First-principles data

r2SCAN+rVV10 predicts that AgBr8Na6 (space group Fm-3m, #225) has an average atomic basin volume of sodium from Bader analysis of 9.4 Å3, an average atomic basin volume of silver from Bader analysis of 18.1 Å3 and an average atomic basin volume of bromine from Bader analysis of 40.3 Å3.